Simulation summary

[the study of adsorption in HSE06+D4 (starting from r2SCAN's structures)] dolomite-type SrSn(BO3)2 (10-14) surface, slab: large: adsorption energy E_ads of NH3 calculated using HSE06 with the D4 dispersion correction = -1.44 eV